crystal, system, theory, remark, result
Ni in place of Ti at the interface of TiSi(101) on Si(001), 1.69×10¹⁴ per cm², DFT (r2SCAN), another sort of site lies lower; a lone dopant may differ; an idealized interface; this method failed its lab check, segregation energy from bulk TiSi -0.22 eV; change in the conduction-band Schottky barrier with dopant segregation (doped − undoped) 0.10 eV
antimony occupying Ge or Si lattice sites at the interface of Si0.5Ge0.5 on (001)-oriented silicon, 0.84×10¹⁴ per cm², DFT (r2SCAN), the alloy is an ordered stand-in, energy of segregation from the silicon interior to the interface 0.01 eV; segregation energy from bulk Si0.5Ge0.5 -0.05 eV
"(010)-oriented NiGe contact on (001)-oriented germanium, with tin substituted for germanium at the interface", 1.55×10¹⁴ per cm², hybrid DFT (HSE06), an idealized interface; the same calculation in r2SCAN failed its lab check, energy of segregation from the germanium interior to the interface -0.36 eV; segregation energy from bulk NiGe -0.36 eV; transfer energy from bulk Ge to bulk NiGe 0.01 eV
"NiSi(010) film on Si(001) substrate, Zr on the Ni site at the interface", 1.69×10¹⁴ per cm², hybrid DFT (HSE06), another sort of site lies lower; a nearly equal site gives another shift; this method puts another site lower; a lone dopant may differ; an idealized interface; the same calculation in r2SCAN failed its lab check, segregation energy from bulk NiSi -1.51 eV; change in the conduction-band Schottky barrier with dopant segregation (doped − undoped) 0.11 eV
B substituting for Ge or Si at the CoSi2(001)/Si0.5Ge0.5(001) interface, 1.62×10¹⁴ per cm², DFT (r2SCAN), another sort of site lies lower; the contact is strongly strained; an idealized interface; this method failed its lab check, segregation energy from bulk Si0.5Ge0.5 -0.89 eV; segregation energy from bulk CoSi2 -1.85 eV; solute energy within CoSi2 referenced to that within Si0.5Ge0.5 0.96 eV
"substitutional Ti on the Ni site at the NiSi2(111)/Si(111) interface, type B orientation", 0.49×10¹⁴ per cm², DFT (r2SCAN), another sort of site lies lower; an idealized interface; this method failed its lab check, segregation energy from bulk NiSi2 -0.17 eV; change in the conduction-band Schottky barrier with dopant segregation (doped − undoped) -0.14 eV
Sn-doped type-A NiSi2/Si(111) interface (Sn on Si site), 1.95×10¹⁴ per cm², DFT (r2SCAN), an idealized interface; this method failed its lab check, energy of segregation from the silicon interior to the interface -0.17 eV; segregation energy from bulk NiSi2 -0.74 eV; transfer energy from bulk Si to bulk NiSi2 0.57 eV; change in the conduction-band Schottky barrier with dopant segregation (doped − undoped) -0.10 eV
F interstitial defect at the TiSi2 (C54)(311) / Si(111) interface, 1.3×10¹⁴ per cm², hybrid DFT (HSE06), another sort of site lies lower; the contact is strongly strained; an idealized interface; the same calculation in r2SCAN failed its lab check, "energy of segregation from the silicon interior to the interface -1.38 eV; E_seg (bulk C54-TiSi2 → interface) -2.26 eV; ΔE(Si → C54-TiSi2) for the dopant, bulk to bulk 0.89 eV"
cobalt substitution for platinum at the PtSi(001)/Si(001) interface, 0.84×10¹⁴ per cm², hybrid DFT (HSE06), an idealized interface; the same calculation in r2SCAN failed its lab check, segregation energy from bulk PtSi 0.38 eV; change in the conduction-band Schottky barrier with dopant segregation (doped − undoped) -0.02 eV
"substitutional In at the SiO2/Si(001) interface, Si site, rough interface model", 1.69×10¹⁴ per cm², DFT (r2SCAN), an idealized interface; this method failed its lab check, energy of segregation from the silicon interior to the interface -0.42 eV
carbon substituting for nitrogen at the Pt(311)/GaN(10-10) interface, 2.02×10¹⁴ per cm², DFT (r2SCAN), an idealized interface; this method failed its lab check on Si and Ge, segregation energy from bulk GaN -1.60 eV; change in the conduction-band Schottky barrier with dopant segregation (doped − undoped) 0.12 eV
O interstitial at the ZrSi2/Si interface with ZrSi2(010) ∥ Si(001), 0.42×10¹⁴ per cm², DFT (r2SCAN), the contact is strongly strained; an idealized interface; this method failed its lab check, energy of segregation from the silicon interior to the interface -0.18 eV; segregation energy from bulk ZrSi2 -0.92 eV
Te in place of N at the interface of AlN on GaN(0001), 2.85×10¹⁴ per cm², DFT (r2SCAN), -, segregation energy from bulk GaN 0.02 eV; segregation energy from bulk AlN -1.33 eV; solute energy within AlN referenced to that within GaN 1.35 eV
H interstitial defect at the TiSi2 (C54)(111) / Si(001) interface, 1.12×10¹⁴ per cm², hybrid DFT (HSE06), an idealized interface; the same calculation in r2SCAN failed its lab check, "energy of segregation from the silicon interior to the interface -2.07 eV; E_seg (bulk C54-TiSi2 → interface) -0.86 eV; ΔE(Si → C54-TiSi2) for the dopant, bulk to bulk -1.21 eV; change in the conduction-band Schottky barrier with dopant segregation (doped − undoped) 0.00 eV"
Pt_Ti at the C49-TiSi2(021)/Si(110) interface, 1.19×10¹⁴ per cm², DFT (r2SCAN), another sort of site lies lower; a nearly equal site gives another shift; the contact is strongly strained; an idealized interface; this method failed its lab check, segregation energy from bulk C49-TiSi2 -1.84 eV
tellurium occupying the arsenic site at the boundary between the AlAs layer and the underlying GaAs(001), 0.78×10¹⁴ per cm², DFT (r2SCAN), -, segregation energy from bulk GaAs 0.05 eV; segregation energy from bulk AlAs -0.05 eV
"TiSi(101) film on Si(001) substrate, Y on the Ti site at the interface", 1.69×10¹⁴ per cm², hybrid DFT (HSE06), another sort of site lies lower; an idealized interface; the same calculation in r2SCAN failed its lab check, segregation energy from bulk TiSi -0.42 eV; change in the conduction-band Schottky barrier with dopant segregation (doped − undoped) -0.08 eV
boron occupying Ge or Si lattice sites at the interface of Si0.5Ge0.5 on (111)-oriented silicon, 0.65×10¹⁴ per cm², DFT (r2SCAN), the alloy is an ordered stand-in, energy of segregation from the silicon interior to the interface -0.24 eV; segregation energy from bulk Si0.5Ge0.5 0.03 eV
"(010)-oriented TiSi contact on (110)-oriented silicon, with tellurium substituted for silicon at the interface", 0.8×10¹⁴ per cm², DFT (r2SCAN), the contact is strongly strained; an idealized interface; this method failed its lab check, energy of segregation from the silicon interior to the interface -2.56 eV; segregation energy from bulk TiSi -2.87 eV
Sb in place of As at the interface of Pd(001) on GaAs(001), 0.78×10¹⁴ per cm², DFT (r2SCAN), an idealized interface; this method failed its lab check on Si and Ge, segregation energy from bulk GaAs -0.18 eV; change in the conduction-band Schottky barrier with dopant segregation (doped − undoped) 0.01 eV
Si0.5Ge0.5/Ge(001) heterojunction with an interfacial Ge or Si atom replaced by Se, 1.55×10¹⁴ per cm², hybrid DFT (HSE06), the alloy is an ordered stand-in, energy of segregation from the germanium interior to the interface -0.18 eV; segregation energy from bulk Si0.5Ge0.5 0.04 eV; transfer energy from bulk Ge to bulk Si0.5Ge0.5 -0.22 eV
Sn in place of Si at the interface of TiSi(111) on Si(001), 0.56×10¹⁴ per cm², DFT (r2SCAN), an idealized interface; this method failed its lab check, energy of segregation from the silicon interior to the interface -0.51 eV; segregation energy from bulk TiSi -1.81 eV; change in the conduction-band Schottky barrier with dopant segregation (doped − undoped) -0.01 eV
In in place of Si at the interface of Y3Si5(0001) on Si(111), 1.3×10¹⁴ per cm², hybrid DFT (HSE06), a nearly equal site gives another shift; the reference site may not be converged; an idealized interface; the same calculation in r2SCAN failed its lab check, energy of segregation from the silicon interior to the interface -1.14 eV; segregation energy from bulk Y3Si5 0.07 eV; transfer energy from bulk Si to bulk Y3Si5 -1.21 eV
"(001)-oriented TiSi contact on (111)-oriented silicon, with carbon substituted for silicon at the interface", 1.95×10¹⁴ per cm², hybrid DFT (HSE06), another sort of site lies lower; the contact is strongly strained; a lone dopant may differ; an idealized interface; the same calculation in r2SCAN failed its lab check, energy of segregation from the silicon interior to the interface -0.96 eV; segregation energy from bulk TiSi -1.73 eV; transfer energy from bulk Si to bulk TiSi 0.77 eV
In in place of Si at the interface of GaP on Si(001), 1.69×10¹⁴ per cm², hybrid DFT (HSE06), -, energy of segregation from the silicon interior to the interface -0.91 eV
"C49-TiSi2(010)//Si0.5Ge0.5(001) interface, Sn on Ge/Si site", 1.62×10¹⁴ per cm², hybrid DFT (HSE06), an idealized interface; the same calculation in r2SCAN failed its lab check, segregation energy from bulk Si0.5Ge0.5 -0.29 eV; segregation energy from bulk C49-TiSi2 -1.40 eV; partition energy between C49-TiSi2 and Si0.5Ge0.5 (E in C49-TiSi2 minus E in Si0.5Ge0.5) 1.11 eV; change in the conduction-band Schottky barrier with dopant segregation (doped − undoped) 0.08 eV
S in place of C at the interface of TiC(111) on 4H-SiC(0001), 3.05×10¹⁴ per cm², DFT (r2SCAN), a lone dopant may differ; an idealized interface; this method failed its lab check on Si and Ge, segregation energy referenced to the 4H-SiC interior (negative favours the interface) -3.27 eV; segregation energy from bulk TiC 0.18 eV; energy of transferring the impurity from bulk 4H-SiC into bulk TiC -3.45 eV; change in the conduction-band Schottky barrier with dopant segregation (doped − undoped) -0.10 eV
"(101)-oriented TiSi contact on (001)-oriented silicon, with nitrogen substituted for silicon at the interface", 1.69×10¹⁴ per cm², DFT (r2SCAN), another sort of site lies lower; a lone dopant may differ; an idealized interface; this method failed its lab check, energy of segregation from the silicon interior to the interface -1.64 eV; segregation energy from bulk TiSi -0.42 eV; transfer energy from bulk Si to bulk TiSi -1.22 eV; change in the conduction-band Schottky barrier with dopant segregation (doped − undoped) 0.07 eV
C49-TiSi2(010)/Si0.5Ge0.5(001) contact with Zr replacing Ti at the interface, 1.62×10¹⁴ per cm², DFT (r2SCAN), an idealized interface; this method failed its lab check, segregation energy from bulk C49-TiSi2 -0.42 eV; change in the conduction-band Schottky barrier with dopant segregation (doped − undoped) -0.02 eV
Cl as an interstitial at the interface of Sc3Si5(11-20) on Si(001), 1.12×10¹⁴ per cm², hybrid DFT (HSE06), another sort of site lies lower; a lone dopant may differ; an idealized interface; the same calculation in r2SCAN failed its lab check, energy of segregation from the silicon interior to the interface -3.47 eV; segregation energy from bulk Sc3Si5 -1.60 eV; transfer energy from bulk Si to bulk Sc3Si5 -1.86 eV; change in the conduction-band Schottky barrier with dopant segregation (doped − undoped) 0.08 eV
Si0.5Ge0.5/Ge(001) heterojunction with an interfacial Ge or Si atom replaced by Ga, 1.55×10¹⁴ per cm², hybrid DFT (HSE06), the alloy is an ordered stand-in, energy of segregation from the germanium interior to the interface 0.04 eV; segregation energy from bulk Si0.5Ge0.5 -0.19 eV; transfer energy from bulk Ge to bulk Si0.5Ge0.5 0.23 eV
beryllium substituting for gallium at the Pt(311)/GaN(10-10) interface, 2.02×10¹⁴ per cm², DFT (r2SCAN), the reference site may not be converged; an idealized interface; this method failed its lab check on Si and Ge, segregation energy from bulk GaN -1.33 eV